DFT results

Formula  Space group  Functional  Remark  Result
Ga4Yb  C2/m  DFT-r2SCAN  -  percent a-axis strain at 1% volumetric strain 0.37; Δb/b (%) per 1% ΔV/V 0.35; Δc/c (%) per 1% ΔV/V 0.32
BiSbTe3  R3m  r2SCAN+rVV10  -  percent a-axis strain at 1% volumetric strain 0.16; Δc/c (%) per 1% ΔV/V 0.67
SnCoZr  P-62m  DFT-r2SCAN  -  percent a-axis strain at 1% volumetric strain 0.30; Δc/c (%) per 1% ΔV/V 0.41
AuAl  Pnma  DFT-r2SCAN  -  percent a-axis strain at 1% volumetric strain 0.22; Δb/b (%) per 1% ΔV/V 0.63; Δc/c (%) per 1% ΔV/V 0.15
Co3Ni2O8  P-1  r2SCAN+U  In frozen waves, with the same functional and other k-points, the mode nearest to the one at 129 cm⁻¹ lies at 149, so that frequency is doubtful  percent a-axis strain at 1% volumetric strain 0.28; Δb/b (%) per 1% ΔV/V 0.46; Δc/c (%) per 1% ΔV/V 0.48
BaIr2In9  P6/mmm  DFT-r2SCAN  -  percent a-axis strain at 1% volumetric strain 0.25; Δc/c (%) per 1% ΔV/V 0.50
AlNbPd2  P4/mmm  DFT-r2SCAN  -  percent a-axis strain at 1% volumetric strain 0.35; Δc/c (%) per 1% ΔV/V 0.30
2H-Ge0.5Si0.5  -  DFT-r2SCAN  -  percent a-axis strain at 1% volumetric strain 0.34; Δc/c (%) per 1% ΔV/V 0.32
CrFeY2O6  P2_1/c  r2SCAN+U  -  percent a-axis strain at 1% volumetric strain 0.35; Δb/b (%) per 1% ΔV/V 0.27; Δc/c (%) per 1% ΔV/V 0.37
Zr6N  P-31m  DFT-r2SCAN  -  percent a-axis strain at 1% volumetric strain 0.33; Δc/c (%) per 1% ΔV/V 0.34
MnNbGe  P-62m  DFT-r2SCAN  -  percent a-axis strain at 1% volumetric strain 0.34; Δc/c (%) per 1% ΔV/V 0.33
BaSr2MgSi2O8  P-3m1  DFT-r2SCAN  -  percent a-axis strain at 1% volumetric strain 0.36; Δc/c (%) per 1% ΔV/V 0.28
Nb2C  Pnma  DFT-r2SCAN  -  percent a-axis strain at 1% volumetric strain 0.32; Δb/b (%) per 1% ΔV/V 0.34; Δc/c (%) per 1% ΔV/V 0.34
HfVO4  C2/m  r2SCAN+U  -  percent a-axis strain at 1% volumetric strain 0.25; Δb/b (%) per 1% ΔV/V 0.42; Δc/c (%) per 1% ΔV/V 0.19
hcp Ru  P6_3/mmc  DFT-r2SCAN  -  percent a-axis strain at 1% volumetric strain 0.35; Δc/c (%) per 1% ΔV/V 0.30
SnLa2O2  I4/mmm  DFT-r2SCAN  -  percent a-axis strain at 1% volumetric strain 0.29; Δc/c (%) per 1% ΔV/V 0.43